Calculated properties

rutile TiO₂ supercell (16 formula units) with 1 Al substituting for Ti and 1 F for O, lowest arrangement found, stress-free, space group Cm; DD-PBE0 on r²SCAN+rVV10 geometries (remark: not checked against measurements); calculated E_gap 3.17 eV
Cu in place of one Pd atom 2.3 Å below the Pd(111) surface; BEEF-vdW on rescaled rev-vdW-DF2 geometries (remark: the same calculation in rev-vdW-DF2 missed its lab check on pure metals); E_sub (Cu replacing Pd, solid Cu and Pd as references) -0.31 eV; E_seg (vs. equivalent site 4.5 Å deep, negative when this site is preferred) -0.04 eV